We ran r2SCAN+D3(BJ)-ATM on double perovskite Ba₂CdReO₆ and found that its DOS near EF (about ±0.4 eV) is 0.355 states/eV per atom, its spin polarization ratio near the Fermi energy is 92.23 % and its highest spin magnetic moment among all atomic sites is 0.553 μ_B.

We ran GGA-PBEsol on Zr incorporated on the Tm sublattice (ZrTm) in cubic Laves phase TmIr₂ (1 in 8) and found that its DOS near EF (about ±0.4 eV) is 2.639 states/eV per atom, its spin polarization ratio near the Fermi energy is -71.60 %, its total magnetization of the cell is 11.04 μ_B and its highest spin magnetic moment among all atomic sites is 1.446 μ_B.

When W substituting for Ti (6-fold site) in Ti2Ni (Fd-3m) (1 in 16) is calculated with HSE, the DOS near EF (about ±0.4 eV) is 0.630 states/eV per atom.

When a neutral vanadium vacancy defect (Va(V)) in intermetallic NbVAl₂ (P4/mmm, tetragonal) (32-atom cell) is calculated with AM05, the DOS near EF (about ±0.4 eV) is 0.647 states/eV per atom.

We ran HSE on Ti3ZnN (Cmcm) and found that its DOS near EF (about ±0.4 eV) is 0.460 states/eV per atom.

We ran vdW-DF2 on Zn substituting for Ni (site 1 of 4) in Ti4Ni4Ge3Si (Pm) (1 in 8) and found that its DOS near EF (about ±0.4 eV) is 0.607 states/eV per atom.

We ran HSE on a neutral Zn-on-Mg antisite in MgTiZn6 (P4/mmm) (32-atom cell) and found that its DOS near EF (about ±0.4 eV) is 0.440 states/eV per atom.

When a neutral N vacancy defect (VN) (site 1 of 2) in yttrium zirconium nitride (Y₃Zr₂N₄) (P3̄m1, trigonal) (36-atom cell) is calculated with HSE, the DOS near EF (about ±0.4 eV) is 0.339 states/eV per atom.

We ran GGA-PBEsol on intermetallic Co₂Pt₃Ni (P1, triclinic) and found that its DOS near EF (about ±0.4 eV) is 1.143 states/eV per atom, its spin polarization ratio near the Fermi energy is -55.38 % and its highest spin magnetic moment among all atomic sites is 1.948 μ_B.

When rock-salt HfB (Fm-3m) is calculated with v2-sregTM, the DOS near EF (about ±0.4 eV) is 0.595 states/eV per atom.

When intermetallic Co₂Pd₄Ni₅ (C2/m, monoclinic) is calculated with HSE (remark: doubtful: the cells may be in different spin or electronic states, so their differences needn't come from the stated change), the DOS near EF (about ±0.4 eV) is 0.329 states/eV per atom and the spin polarization ratio near the Fermi energy is -31.68 %.

When intermetallic RuPtNi₂Al₄ (P4/mmm, tetragonal) is calculated with r2SCAN+rVV10, the DOS near EF (about ±0.4 eV) is 0.365 states/eV per atom.